When LaPtGe3 (lanthanum platinum germanide) (P2/m, #10) is calculated with DFT (r2SCAN), the nearest neighbours (Ge–Ge) is 2.45 Å, the nearest neighbours (Pt–Ge) is 2.46 Å and the nearest neighbours (La–Ge) is 3.18 Å.

We ran DFT (r2SCAN) on Hf2CoSi2 (hafnium cobalt silicide) (C2/m, #12) and found that its nearest neighbours (Co–Si) is 2.24 Å and its nearest neighbours (Hf–Si) is 2.66 Å.

We ran DFT (r2SCAN) on Zn7(SO4)2(OH)10 (P-1, #2) and found that its nearest neighbours (H–O) is 0.97 Å, its nearest neighbours (S–O) is 1.46 Å and its nearest neighbours (Zn–O) is 1.94 Å.

When intermetallic MgPtAu4 (C2/c, #15) is calculated with DFT (r2SCAN), the nearest neighbours (Au–Au) is 2.85 Å, the nearest neighbours (Mg–Au) is 2.86 Å and the nearest neighbours (Pt–Au) is 2.86 Å.

When Co2MnNb4Se12 (cobalt manganese niobium selenide) (C2/m, #12) is calculated with r²SCAN+rVV10, the nearest neighbours (Co–Se) is 2.34 Å, the nearest neighbours (Mn–Se) is 2.40 Å and the nearest neighbours (Nb–Se) is 2.52 Å.

We ran r²SCAN+rVV10 on Ba2ZrS4 (P21/m) and found that its nearest neighbours (Zr–S) is 2.38 Å and its nearest neighbours (Ba–S) is 3.14 Å.

We ran r²SCAN+U+rVV10 on BaFe2I8 (barium iron iodide) (C2/m, #12) and found that its nearest neighbours (Fe–I) is 2.54 Å and its nearest neighbours (Ba–I) is 3.43 Å.

We ran DFT (r2SCAN) on intermetallic Sr2Pt2Al (Immm, #71) and found that its nearest neighbours (Pt–Al) is 2.55 Å and its nearest neighbours (Sr–Pt) is 3.19 Å.